formula	space group	system	theory	remark	result
cubic Cu$_3$AsS$_4$	P$\bar{4}$3m	-	TM	doubtful: the average over energy may be far from the value at the Fermi level itself, and can even change the other way	electronic density of states near the Fermi level (within about 0.4 eV) 0.372 states/eV per atom
hexagonal Co$_{11}$Cu$_3$	P$\bar{6}$m2	gold substitutional on cobalt (site 1 of 6), 9.09% Au	HSE06	-	electronic density of states near the Fermi level (within about 0.4 eV) 0.336 states/eV per atom; electron spin polarization in an energy window around E$_F$ -35.81 %; total magnetic moment per cell 18.63 Bohr magnetons; highest spin moment of any atom 2.104 Bohr magnetons
cubic Ti$_3$Sn	Pm$\bar{3}$m	-	r2SCAN	-	electronic density of states near the Fermi level (within about 0.4 eV) 1.345 states/eV per atom
tetragonal RuNiGe$_4$	I4/mcm	gallium substitutional on germanium, 3.12% Ga	HSEsol	-	electronic density of states near the Fermi level (within about 0.4 eV) 0.316 states/eV per atom
MgCo2P2	Fmmm	-	PBEsol+SOC	-	electronic density of states near the Fermi level (within about 0.4 eV) 0.556 states/eV per atom
rhombohedral HfTa$_2$MoC$_3$	R3m	lead substitutional on tantalum (site 1 of 2), 1 in 8	r2SCAN+SOC	-	electronic density of states near the Fermi level (within about 0.4 eV) 0.229 states/eV per atom
trigonal Hf$_6$VAs$_2$	P31m	niobium substitutional on hafnium (12-fold site), 1 in 18	r2SCAN+SOC	-	electronic density of states near the Fermi level (within about 0.4 eV) 0.692 states/eV per atom
A15 Mo$_3$Al	-	tin substitutional on molybdenum, 1 in 24	r2SCAN	-	electronic density of states near the Fermi level (within about 0.4 eV) 0.488 states/eV per atom